First-principles data

Task: estimate the HSE result for aluminum-site iridium in wurtzite aluminium nitride [No. 186] (charge +1, spin 1/2, about C1 symmetry, nucleus: Al with 4 N at 1.87 to 1.92 Å, 3.17 Å from the atom with the most spin) (remark: the isotropic part lacks core polarization).
Answer: principal ²⁷Al hyperfine value (smallest in size) 17.8 MHz, principal ²⁷Al hyperfine value (middle in size) 18.1 MHz and principal ²⁷Al hyperfine value (largest in size) 21.7 MHz

Q: What does HSE give for interstitial Ir in α-Al2O3 [R-3c] (charge 0, spin 1/2, about C1 symmetry, nucleus: Al with 5 O at 1.80 to 2.02 Å, 2.4 Å from the atom with the most spin) (remark: this charge is never the stable one; the isotropic part lacks core polarization)?
A: The principal ²⁷Al hyperfine value (smallest in size) is -20.3 MHz, the principal ²⁷Al hyperfine value (middle in size) is -21.2 MHz and the principal ²⁷Al hyperfine value (largest in size) is -22.3 MHz.